Calculated properties

With PET-MAD-S 1.6 (machine-learned potential), we obtain for CaAuAs in P-6m2 (remark: without LO-TO splitting) a top zone-centre optical mode of 165 1/cm.